Within DFT (r2SCAN), an O substitutional on P neighboring a H interstitial defect (O_P–H_i) in 3C-GaP (charge 0, C3v symmetry, local vibrational mode: the 4th highest of 4, in a phonon gap) (remark: its lab check passed, but had no case like this; the cell may be too small) is found to have a ν_harm of 288 1/cm and a harmonic wavenumber after ¹⁶O → ¹⁸O isotopic substitution of the defect's oxygen of 274 1/cm.
Within rev-vdW-DF2 with HSE06 band edges, a F substitutional on As (F_As) in ordered Ga0.875Al0.125As (F-43m) (an ordered alloy, on the 16e site with 1 Al + 3 Ga neighbours at a mean 2.45 Å, with the pure elements as reservoirs) (remark: not checked against measurements) is found to have a formation energy for E_F in the middle of the band gap of -1.71 eV and a stable charge state q at midgap E_F of 0.00 e.
An O atom (bonded to 2 In and 3 Zn at 1.98 to 2.38 Å) in amorphous In-Ga-Zn-O (In:Ga:Zn = 5:1:6) (defect-free, quenched sample 6) was studied in LAK on r2SCAN geometries (remark: such values missed their lab check; a learned potential made the glass), where its ¹⁷O quadrupole coupling constant (C_Q) equals 2.50 MHz.
Within RPBE at r2SCAN's lattice, a Be substitutional on Ga neighboring a S substitutional on N (Be_Ga–S_N) in wurtzite GaN (charge 0, Cs symmetry, local vibrational mode: the 3rd highest of 5, mostly of atoms other than the defect's Be, in a phonon gap) (remark: its lab check passed, but had no case like this) is found to have a ν_harm of 401 1/cm.
Within r2SCAN+rVV10, the reaction Si-CH3 + HBr → Si-Br + CH4 of one molecule with one Si-CH3 bond in porous organosilicate glass (SiCOH) with two methyl groups to three Si (modelled as Si27C18O45H54) (at one 1.84 Å bond picked as typical, with the attacked Si bonded to 3 O and 1 C, and the leaving C to 3 H and 1 Si at angles of 110°, 110° and 112° to the bond) (remark: this method missed its lab check on reaction energies; the glass is a bond-switching model) is found to have a ΔG_rxn (25 °C, gas-phase byproduct, each gas at 1 bar) of -0.86 eV, a ΔG_rxn (400 °C, gas-phase byproduct, each gas at 1 bar) of -0.82 eV and a ΔG_rxn (900 °C, gas-phase byproduct, each gas at 1 bar) of -0.73 eV.
An ordered monolayer of the alcohol C18H38O (R-OH → RO* + H*, R = octadecyl, H* on a surface anion) on bare rutile TiO2(110) (3.49 molecules per nm², 2 per cell) was studied in optB88-vdW on rev-vdW-DF2 geometries (remark: this kind of calculation missed its lab check; sensitive to the slab's thickness; such changes were mostly too negative; protons moved, so the layer isn't quite the equation's product), where its change in work function after coating, taken as the vacuum-level step with band bending neglected equals -1.69 eV.
A Mn interstitial defect (Mn_i) in zinc-blende AlAs (in the growth that favours it most, with chemical potentials relative to the elements of -0.33 eV for Mn) was studied in r2SCAN with HSE06 band edges (remark: a lower state may be missing; the defect may not keep this charge in a larger cell; not checked against measurements), where its E_f(q = -1, E_F = E_VBM) equals 5.49 eV.
Hf on Pd's site in amorphous Pd80Si20 (mean over sites) was studied in DFT (r2SCAN) (remark: not checked against measurements; a learned potential made the glass; sites were chosen for an easy hop of the host's atom), where its E_m (hop into adjacent Pd vacancy) equals 0.47 eV.
The band of the Si-O stretch of OH bonded to Si (the higher in wavenumber of 2 such; one mode per cell) at the reacting site after the step O-H* + HfCp(NMe2)3 → O-Hf(C5H5)(NMe2)2* + HNMe2 on α-cristobalite SiO2(101) slab bearing 4.9 single silanols (≡Si-OH) per square nanometer of surface (1.6 nm² cell) was studied in DFT-PBEsol (remark: the product may have lower forms), where its mean bond length ⟨r⟩ of the stretching bonds equals 1.612 angstrom.
Within HSE06 on r2SCAN geometries, a Zn atom (bonded to 4 O; 3.84 Å from the defect) at interstitial H (charge -1; as H on metal; nearest metals Zn at 1.7 Å, Ga at 1.8 Å, In at 2.6 Å, Ga at 3.0 Å and Zn at 3.0 Å) in amorphous In-Ga-Zn-O (In:Ga:Zn = 2:1:3) (remark: such values missed their lab check; a learned potential made the glass; usually not the lowest form at this charge) is found to have an electric quadrupole interaction constant C_Q(⁶⁷Zn) of 14.3 MHz.
Within rev-vdW-DF2, parallel CdI2-type ZnCl2 bilayer, AbC AbC stacking (sites lettered from the bottom, anions in capitals) (sites lettered from the bottom, anions in capitals) (remark: not checked against measurements) is found to have a spacing of the atomic planes bounding the van der Waals gap of 3.083 angstrom, a wavenumber of the rigid-layer shear mode of 16.8 1/cm and a layer-breathing mode (LBM) frequency for rigid layers of 35.5 1/cm.
A Hf substitutional on Al neighboring a Hf substitutional on Al (Hf_Al–Hf_Al) in w-AlN (charge +1, spin 1/2, about Cs symmetry, nucleus: Al with 4 N at 1.87 to 1.91 Å, 3.08 Å from the atom with the most spin) was studied in DD-PBE0 on HSE06 geometries, where its ²⁷Al quadrupolar coupling constant equals -3.13 MHz and its net spin within the atom's Voronoi cell equals 0.078 electrons.